{"compound": "MoSi2(001)/AgScO2(01-12) interface", "method": "r2SCAN+rVV10", "remark": "this method failed a lab check: work of separation", "work per unit area to separate the interface into two free surfaces [J m-2]": 1.99}